Calculated properties

| Formula | System | Method | Remark | Result |
|---|---|---|---|---|
| amorphous mixed oxide of indium, gallium and zinc in the atomic proportions 1:3:2 | O atom (bonded to 2 Ga and 2 Zn at 1.88 to 2.03 Å), non-defective cell, melt-quench realization 6 | LAK on r2SCAN geometries | such values missed their lab check; a learned potential made the glass; the sign means little, as η is near 1 | quadrupole coupling C_Q of ¹⁷O 1.83 MHz |
| breakdown of MoO(C6H6) already adsorbed on molybdenum (110) into MoO* and C6H6* | - | harmonic transition-state theory on RPBE//rev-vdW-DF2 | an adsorbate's ring lies on the surface, and has nearly left its metal; the saddle has no imaginary mode on a rigid slab | log10 of the forward rate constant in s⁻¹ (200 °C) 6.6; log10 of the forward rate constant in s⁻¹ (300 °C) 7.7; log10 of the forward rate constant in s⁻¹ (400 °C) 8.4 |
| fluorinated monoclinic HfO2(-111), with 18.3 F per nm² | C atom (bonded to 2 H and C, and to Hf of the surface) of intact adsorbed AlEt3, coverage 0.76 per nm² | r2SCAN ΔSCF on r2SCAN+rVV10 geometries | its lab check passed, but had no case like this; the surface is metastable, as it has a lower form; partly dissociated, with a bond stretched by over 18%; a bond of the surface opens | core-level C 1s binding energy (from the vacuum level of the adsorbate-free surface, calibrated to one measured line) 290.26 eV |
| protonolysis reaction SiHCl3(g) + HBr(g) → SiBrCl3(g) + H2(g) | - | CCSD(T)//ωB97X-D3(BJ) | - | reaction enthalpy at 298 K -66.4 kJ/mol |
| Si–N bond cleavage by H3PO4 together with H3O⁺ in the silicon nitride cluster model Si(NH2)F2-N(SiH3)2 in aqueous solution | explicit solvation by 3 extra waters, 1 molar etchant in preassociated form, associative channel | ωB97M-V/SMD//B3LYP-D4 | this method missed its lab check; in ωB97M-V/SMD it lies below a neighboring minimum, so is no barrier from that side | Gibbs energy of the fourth transition state relative to the separated reactants (H transfer, 25 °C) -55.1 kJ/mol |
| bixbyite O3Y2 | substitutional Hf impurity at the Y site complexed with a substitutional Ca impurity at the Y site, charge +1, spin 1/2, on the Y site with 6 O at a mean 2.28 Å and the Y site with 6 O at a mean 2.28 Å, about C1 symmetry, nucleus: Ca with 6 O at 2.34 to 2.51 Å, part of the defect, 2.51 Å from the atom with the most spin | hybrid DFT (HSE06) | - | quadrupole coupling eQVzz/h of ⁴³Ca -5.19 MHz; field-gradient asymmetry η 0.31; net spin on the atom (in its Voronoi cell) 0.000 electrons; net s spin on the atom (in its PAW sphere) -0.001 electrons; net d spin on the atom (in its PAW sphere) -0.001 electrons |
| gaseous ZnEt(tBu) | name: (tert-butyl)(ethyl)zinc | G0W0@ωB97X-D3(BJ)//ωB97X-D3(BJ) | not checked against measurements | binding energy of occupied level 8 (counted from the highest, with levels of like energy grouped) 14.2 eV; binding energy of occupied level 9 (counted from the highest, with levels of like energy grouped) 14.7 eV; binding energy of occupied level 10 (counted from the highest, with levels of like energy grouped) 14.8 eV; binding energy of occupied level 11 (counted from the highest, with levels of like energy grouped) 14.8 eV; binding energy of occupied level 12 (counted from the highest, with levels of like energy grouped) 15.2 eV; binding energy of occupied level 13 (counted from the highest, with levels of like energy grouped) 16.1 eV |
| zinc-blende BN | substitutional Mg impurity at the B site complexed with a substitutional Mg impurity at the B site, charge 0, spin 1, about C2v symmetry, nucleus: B with 4 N at 1.50 to 1.63 Å, 3.44 Å from the atom with the most spin, mean of 2 alike | hybrid DFT (HSE06) | probably depends on the cell's size | quadrupole coupling eQVzz/h of ¹¹B -0.69 MHz; field-gradient asymmetry η 0.33; net spin on the atom (in its Voronoi cell) -0.001 electrons; net s spin on the atom (in its PAW sphere) -0.002 electrons; net p spin on the atom (in its PAW sphere) -0.002 electrons |
| neighbouring Hf_W + O_Se defect pair in a free-standing 2H-WSe2 monolayer | - | hybrid DFT (HSE06) | - | most stable charge with Fermi level in mid gap -1 e; highest stable charge 0.00 e; lowest stable charge -2 e |
| aqueous [Pb(C2H7NO)(OH)]⁺ | distorted trigonal pyramidal, singlet, ligand bound by 1 alcohol OH and 1 amine N, protonated at coordinated alcohol O; ligand, in any protonation state: ethanolamine | ωB97M-V/SMD//B3LYP-D4 with no outer waters | - | Wiberg bond order from Pb to the ligand's amine N 0.38; Wiberg bond order from Pb to the ligand's alcohol OH 0.24; Wiberg bond order from Pb to hydroxide 0.62 |
| β-Ga2O3 (C2/m) with B on 1.67% of the Ga sites (6.3×10²⁰ cm⁻³) | periodic array of neutral dopants, site beside 4 O, at the undoped r2SCAN lattice, site symmetry m, no spin-orbit coupling | DFT (r2SCAN) | not checked against measurements | computed band gap of the undoped host 2.964 eV |
| amorphous mixed oxide of indium, gallium and zinc in the atomic proportions 1:4:1 | O atom (bonded to 3 Ga and 1 Zn; 3.04 Å from the defect) at an O vacancy (charge 0; the missing O was bonded to 2 Ga and 1 Zn; nearest metals Ga at 1.5 Å, Ga at 1.6 Å, Zn at 2.2 Å, Zn at 3.6 Å and Zn at 3.6 Å) | LAK on r2SCAN geometries | such values missed their lab check; a learned potential made the glass | quadrupole coupling C_Q of ¹⁷O -1.98 MHz |
| otherwise H-covered Ge(001)-2×1 | reaction Si2H5* + H* → SiH2* + SiH4(g) (elimination from an adsorbed fragment; the group's SiH3 leaves with the other site's H, and its Si atom bonds to that site) at neighbouring atoms of two dimers in one row (Ge-Si2H5 and Ge-H), 2.56 nm² cell | rev-vdW-DF2//r2SCAN+rVV10 | not checked against measurements; a lower path may exist | activation barrier 2.19 eV; reverse barrier (from the adsorbed products) 1.48 eV |
| gas-phase dissociative electron attachment e⁻ + PtCl2(cod) → PtCl(cod) + Cl⁻ | cod: 1,5-cyclooctadiene | PBE0-D3(BJ)//ωB97X-D3(BJ) | not checked against measurements | thermochemical threshold energy at 0 K 0.15 eV |
| Al(111) (clean surface) | Mo atom (in F4Mo; bonded to 4 F, and to Al of the surface) of reacted MoF6 (split into F4Mo (on Al) and 2 × F (on Al)), adsorption density 0.91 nm⁻² | RPBE ΔSCF on r2SCAN+rVV10 geometries | not checked against measurements; other products may be lower; less sure for a transition metal in a compound | core-level Mo 3d5/2 binding-energy shift (relative to Mo bonded to 6 F in gaseous MoF6, after adding the adsorbate-free surface's work function) -10.54 eV |
| N substituting for O near the SiO2/GaN interfaces on both polar faces | interface 2, GaN (000-1) (N face)/amorphous SiO2, d = 6.0 Å into the SiO2, site bonded to 2 Si atoms | HISS | one site in one model; includes a wider rearrangement of the stack; not converged with the cell's size; the same calculation in HSE06 missed its lab check | transition level above valence band of GaN (+3/+2) 1.06 eV; transition level above valence band of GaN (+2/0) 1.54 eV |